Simulation summary

a freestanding HfO2 membrane with (101) faces and 2 cation layers, derived from the tetragonal P42/nmc polymorph (Miller indices refer to a 3.6 × 3.6 × 5.2 Å cell, 4 O per 45 Å² cell on each surface replaced by 2 F each) was studied in r²SCAN on r²SCAN+rVV10 geometries (remark: not checked against measurements), where its energy of the parent bulk crystal relative to the bulk monoclinic (P21/c) phase equals 147.5 meV per cation.

a free-standing (001) film of 6 cation layers cut from tetragonal (P42/nmc) ZrO2 (indexed on a 3.6 × 3.6 × 5.2 Å cell, with 2 H2O taken up on each face per 26 Å² cell) was studied in one-shot HSE06 on r²SCAN+rVV10 orbitals and geometries (remark: not checked against measurements), where its energy of the parent bulk crystal relative to the bulk monoclinic (P21/c) phase equals 96.6 meV per cation.

Within PBEsol on r²SCAN+rVV10 geometries, a freestanding Hf0.5Zr0.5O2 membrane with (111) faces and 3 cation layers, derived from the centrosymmetric Pbcn polymorph (clean slab, Hf and Zr on alternating planes, indexed to a 4.9 × 5.7 × 5.2 Å bulk cell) (remark: not checked against measurements) is found to have an energy of the parent bulk crystal relative to the bulk monoclinic (P21/c) phase of 146.2 meV per cation.